Calculated properties

Si, substitutional Bi atom, charge 0, spin 1/2, about Td symmetry, nucleus: Si with 3 Si at 2.33 Å and 1 Bi at 2.63 Å, with the most spin, mean of 4 alike
functional: r²SCAN on HSE06 geometries
remark: the cell is far too small for this state; the isotropic part lacks core polarization
isotropic hyperfine constant a(²⁹Si): -8.07 MHz
silicon-29 dipolar hyperfine coupling constant (A∥ − A_iso)/2: -5.78 MHz

4H-SiC (P63mc), Si on C's site next to vanadium (V, which isn't a vacancy) on Si's site, 4H polytype, charge -1, spin 1, on the quasi-cubic site of C and the quasi-cubic site of Si, about C3v symmetry, nucleus: Si with 3 Si at 2.17 to 2.18 Å and 1 V at 2.28 Å, part of the defect, 2.28 Å from the atom with the most spin
functional: DD-PBE0 on HSE06 geometries
remark: the isotropic part lacks core polarization
isotropic hyperfine constant a(²⁹Si): 34.8 MHz
silicon-29 dipolar hyperfine coupling constant (A∥ − A_iso)/2: -0.41 MHz